Within transition-state theory on rev-vdW-DF2//r2SCAN+rVV10, bis(cyclopentadienyl)ruthenium adsorbed on a full inhibitor layer of trimethoxy(propyl)silane (bound by Si(nPr)(OMe)3 → SiC5H13O2* + CH3O*; 1.7 per nm²), less one molecule per cell, on bare TiN(100) (1.78 nm² cell) (remark: not checked against measurements; with estimated vibrations) is found to have an Arrhenius desorption activation energy of the intact molecule at 250 °C of 0.63 eV, a lg(k$_{des}$/s⁻¹), molecular desorption, T = 150 °C of 8.7, a lg(k$_{des}$/s⁻¹), molecular desorption, T = 250 °C of 10.2 and a lg(k$_{des}$/s⁻¹), molecular desorption, T = 350 °C of 11.1.
HfCl4 adsorbed on a full inhibitor layer of bis(dimethylamino)dimethylsilane (bound by SiMe2(NMe2)2 + H* → SiC4H12N* + C2H7N; 1.8 per nm²) on amorphous Al2O3 with 7.2 OH per nm² (1.11 nm² cell) was studied in transition-state theory on optB88-vdW//r2SCAN+rVV10 (remark: not checked against measurements; one patch of a glass that a learned potential made; the slab has a lower form; with estimated vibrations), where its Arrhenius desorption activation energy of the intact molecule at 250 °C equals 1.18 eV, its lg(k$_{des}$/s⁻¹), molecular desorption, T = 150 °C equals 4.6, its lg(k$_{des}$/s⁻¹), molecular desorption, T = 250 °C equals 7.3 and its lg(k$_{des}$/s⁻¹), molecular desorption, T = 350 °C equals 9.2.
Within transition-state theory on optB88-vdW//r2SCAN+rVV10, tetrakis(ethylmethylamido)hafnium adsorbed on a full inhibitor layer of trimethoxy(propyl)silane (bound by Si(nPr)(OMe)3 → SiC6H15O3* + ½ H2; 1.9 per nm²), less one molecule per cell, on clean Ru(0001) surface (1.57 nm² supercell) (remark: not checked against measurements; the inhibitors move aside, over an unknown barrier; with estimated vibrations) is found to have an Arrhenius desorption activation energy of the intact molecule at 250 °C of 1.92 eV, a lg(k$_{des}$/s⁻¹), molecular desorption, T = 150 °C of 0.9, a lg(k$_{des}$/s⁻¹), molecular desorption, T = 250 °C of 5.3 and a lg(k$_{des}$/s⁻¹), molecular desorption, T = 350 °C of 8.3.
Within transition-state theory on r2SCAN+rVV10, MoCl5 adsorbed on a full inhibitor layer of dichlorodimethylsilane (bound by SiMe2Cl2 + H* → SiC2H6Cl* + HCl; 2.8 per nm²), less one molecule per cell, on a-SiO$_{2}$ with a surface OH coverage of 4.1 per nm² (1.45 nm² supercell) (remark: not checked against measurements; one patch of a glass that a learned potential made; the slab has a lower form; with estimated vibrations) is found to have an Arrhenius desorption activation energy of the intact molecule at 400 °C of 0.52 eV, a log10 of the attempt frequency for molecular desorption in s⁻¹ at 400 °C of 16.5, a lg(k$_{des}$/s⁻¹), molecular desorption, T = 250 °C of 11.5 and a lg(k$_{des}$/s⁻¹), molecular desorption, T = 400 °C of 12.6.
Tetrakis(dimethylamido)zirconium adsorbed on a full inhibitor layer of (dimethylamino)trimethylsilane (bound by SiMe3(NMe2) → SiC5H14N* + ½ H2; 2.0 per nm²), less one molecule per cell, on clean W(110) surface (1.48 nm² supercell) was studied in transition-state theory on r2SCAN+rVV10 (remark: not checked against measurements; with estimated vibrations), where its Arrhenius desorption activation energy of the intact molecule at 250 °C equals 2.41 eV, its log10 of the attempt frequency for molecular desorption in s⁻¹ at 250 °C equals 24.1, its lg(k$_{des}$/s⁻¹), molecular desorption, T = 150 °C equals -4.6, its lg(k$_{des}$/s⁻¹), molecular desorption, T = 250 °C equals 0.9 and its lg(k$_{des}$/s⁻¹), molecular desorption, T = 350 °C equals 4.6.
Tricarbonyl(trimethylenemethane)ruthenium adsorbed on a full inhibitor layer of 3-hexyne (bound by hexyne → C6H9* + H*; 2.6 per nm²), less one molecule per cell, on clean C54-TiSi$_{2}$(001) (1.57 nm² supercell) was studied in transition-state theory on r2SCAN+rVV10 (remark: not checked against measurements; the slab has a lower form; with estimated vibrations), where its Arrhenius desorption activation energy of the intact molecule at 250 °C equals 1.01 eV, its log10 of the attempt frequency for molecular desorption in s⁻¹ at 250 °C equals 19.2, its lg(k$_{des}$/s⁻¹), molecular desorption, T = 150 °C equals 7.2, its lg(k$_{des}$/s⁻¹), molecular desorption, T = 250 °C equals 9.5 and its lg(k$_{des}$/s⁻¹), molecular desorption, T = 350 °C equals 11.0.
Mo(CO)6 adsorbed on a full inhibitor layer of benzenethiol (bound by PhSH → C6H5* + S* + ½ H2; 2.0 per nm²), less one molecule per cell, on clean Mo(110) surface (1.54 nm² supercell) was studied in transition-state theory on optB88-vdW//r2SCAN+rVV10 (remark: not checked against measurements; the adsorbed molecule has taken so much charge that it has all but reacted; with estimated vibrations), where its Arrhenius desorption activation energy of the intact molecule at 250 °C equals 4.38 eV, its lg(k$_{des}$/s⁻¹), molecular desorption, T = 150 °C equals -31.6, its lg(k$_{des}$/s⁻¹), molecular desorption, T = 250 °C equals -21.6 and its lg(k$_{des}$/s⁻¹), molecular desorption, T = 350 °C equals -14.9.
Within transition-state theory on rev-vdW-DF2//r2SCAN+rVV10, dicarbonyl(cyclopentadienyl)(ethyl)ruthenium adsorbed on clean Cu(111) surface (0.88 nm² supercell) (remark: this method missed its lab check on desorption) is found to have an Arrhenius desorption activation energy of the intact molecule at 250 °C of 0.56 eV, a lg(k$_{des}$/s⁻¹), molecular desorption, T = 150 °C of 10.6, a lg(k$_{des}$/s⁻¹), molecular desorption, T = 250 °C of 11.9 and a lg(k$_{des}$/s⁻¹), molecular desorption, T = 350 °C of 12.7.
Mo(CO)6 adsorbed on a full inhibitor layer of butanoic acid (bound by nPrCOOH + NH2* → C4H7O2* + NH3; 4.3 per nm²) on a-Si$_{3}$N$_{4}$ with 4.3 NH$_{2}$/nm² and 4.3 NH/nm² (1.16 nm² supercell) was studied in transition-state theory on HSE06-D3(BJ)//r2SCAN+rVV10 (remark: not checked against measurements; one patch of a glass that a learned potential made; the slab has a lower form; with estimated vibrations), where its Arrhenius desorption activation energy of the intact molecule at 250 °C equals 0.41 eV, its lg(k$_{des}$/s⁻¹), molecular desorption, T = 150 °C equals 11.5, its lg(k$_{des}$/s⁻¹), molecular desorption, T = 250 °C equals 12.5 and its lg(k$_{des}$/s⁻¹), molecular desorption, T = 350 °C equals 13.1.
Within transition-state theory on optB88-vdW//r2SCAN+rVV10, MoCl5 adsorbed on a full inhibitor layer of (dimethylamino)trimethylsilane (bound by SiMe3(NMe2) → SiC5H14N* + ½ H2; 2.0 per nm²), less one molecule per cell, on clean Co(0001) surface (1.47 nm² supercell) (remark: not checked against measurements; with estimated vibrations) is found to have an Arrhenius desorption activation energy of the intact molecule at 400 °C of 4.53 eV, a lg(k$_{des}$/s⁻¹), molecular desorption, T = 250 °C of -25.8, a lg(k$_{des}$/s⁻¹), molecular desorption, T = 400 °C of -16.0 and a lg(k$_{des}$/s⁻¹), molecular desorption, T = 550 °C of -9.9.
Within transition-state theory on optB88-vdW//r2SCAN+rVV10, HfCl4 adsorbed on a full inhibitor layer of trimethoxy(propyl)silane (bound by Si(nPr)(OMe)3 + H* → SiC5H13O2* + CH4O; 2.0 per nm²) on a-TiO$_{2}$ with a surface OH coverage of 4.1 per nm² (1.46 nm² supercell) (remark: not checked against measurements; it binds more strongly between the inhibitors; one patch of a glass that a learned potential made; with estimated vibrations) is found to have an Arrhenius desorption activation energy of the intact molecule at 250 °C of 1.38 eV, a lg(k$_{des}$/s⁻¹), molecular desorption, T = 150 °C of 2.0, a lg(k$_{des}$/s⁻¹), molecular desorption, T = 250 °C of 5.2 and a lg(k$_{des}$/s⁻¹), molecular desorption, T = 350 °C of 7.3.
(cyclopentadienyl)trimethoxohafnium adsorbed on amorphous HfO2 with 6.7 OH per nm² (1.19 nm² cell) was studied in transition-state theory on HSE06-D3(BJ)//r2SCAN+rVV10 (remark: not checked against measurements; one patch of a glass that a learned potential made), where its Arrhenius desorption activation energy of the intact molecule at 250 °C equals 2.66 eV, its lg(k$_{des}$/s⁻¹), molecular desorption, T = 150 °C equals -6.9, its lg(k$_{des}$/s⁻¹), molecular desorption, T = 250 °C equals -0.8, its lg(k$_{des}$/s⁻¹), molecular desorption, T = 350 °C equals 3.3 and its lg(k$_{des}$/s⁻¹), molecular desorption, T = 450 °C equals 6.2.